Simulation summary

Q: What does r2SCAN give for VFe5S8 (space group Pm) (at 10 GPa)?
A: The lattice parameter a is 8.313 Å, the b-axis length is 3.162 Å, the length of lattice vector c is 8.443 Å, the density is 5.003 g/cc, the nearest-neighbor distance averaged over all atoms is 2.180 Å and the shortest V–X distance (X in the first shell) is 2.183 Å.

Task: estimate the LDA result for orthorhombic CaLaGaSn (space group Amm2, orthorhombic).
Answer: DOS near E_F (about ±0.2 eV) 0.526 states/eV per atom and average Fermi velocity 3.161 10⁵ m/s

Task: estimate the r2SCAN+rVV10 result for Lu2Co3NiSi4 (space group I212121) (remark: doubtful: it includes the strain energy of another functional's geometry).
Answer: configurational energy (C222 ordering taken as zero) 2.308 meV/atom

Task: estimate the HSE06 result for trigonal SnCd3STe3 (space group P3m1, trigonal) (-0.8% biaxial strain in the (11-20) plane).
Answer: calculated band-gap energy 0.47 eV

Task: estimate the SG4 result for Cr5Ga2C3 (space group R-3m).
Answer: DOS near E_F (about ±0.2 eV) 0.992 states/eV per atom

Q: What does r2SCAN give for tetragonal FeIr2Al4 (space group I4/mmm, tetragonal) (on the lattice of FeCo2Al4)?
A: The incompressibility is 283 GPa.

Q: What does PBEsol give for epsilon-Ti2N (space group P42/mnm, tetragonal)?
A: The DOS near E_F (about ±0.2 eV) is 0.475 states/eV per atom.

Task: estimate the r2SCAN+rVV10+SOC result for HfZr3Pb2As2 (space group P3m1).
Answer: DOS near E_F (about ±0.4 eV) 0.660 states/eV per atom

Task: estimate the rev-vdW-DF2 result for tetragonal MgSn5O6 (space group P4mm, tetragonal) (at 1.5 GPa).
Answer: cell volume per atom 16.9 Å³/atom

As measured, ZrSi2 (phase not stated) has a band gap of 0 eV (metallic, no gap).
Q: What does WC give for hexagonal ZrSi2 (space group P6222, hexagonal)?
A: The calculated band-gap energy is 0.00 eV.

Task: estimate the HSE06 result for orthorhombic TbNiC2 (space group Amm2, orthorhombic).
Answer: DOS near E_F (about ±0.2 eV) 0.195 states/eV per atom, electron spin polarization in an energy window around E_F 6.28 % and maximum site-projected spin moment 6.015 Bohr magnetons

Q: What does r2SCAN+rVV10 give for rhombohedral Nb3Co2Mo2 (space group R-3m, rhombohedral)?
A: The DOS near E_F (about ±0.2 eV) is 0.784 states/eV per atom, the electron spin polarization in an energy window around E_F is 12.10 % and the maximum site-projected spin moment is 1.818 Bohr magnetons.